Formula, Symmetry, Case, Method, Result
VCrB8, Pmmm, -, r²SCAN, crystal density 4.14 g/cc; E_hull (compound itself excluded from the hull) 79 meV/atom; cohesive energy 6.03 eV atom⁻¹; total density of states (TDOS) at E_F 0.21 per eV per atom
AuTi15O32, P-1, -, r²SCAN, bulk modulus K 199 GPa
Tl2SrO2, R-3m, -, HSE, total magnetic moment per atom 0.00 μB per atom
Ag7CdMnIn7Te12Se4, "P1, no. 1", -, r²SCAN+rVV10, E_form -0.38 eV atom⁻¹
V4Mn2CoSi, R-3m, (01-18) surface, r²SCAN, E_vac − E_F 4.40 eV
CuPN2, "I-42d, no. 122", hydrogen interstitial defect (H_i), "r²SCAN+rVV10, against HSE06's band edges", donor transition level below the conduction band minimum 1.11 eV; acceptor charge transition level referenced to the VBM 2.16 eV; deepest defect level measured from the nearest band edge 1.11 eV
Ti9Ru15Ge8, Amm2, -, r²SCAN, crystal density 9.45 g/cc; E_hull (compound itself excluded from the hull) 42 meV/atom; cohesive energy 5.96 eV atom⁻¹; total density of states (TDOS) at E_F 0.20 per eV per atom
IrPtB, Pnma, (001) surface, r²SCAN+rVV10, surface energy σ 2.17 J m⁻²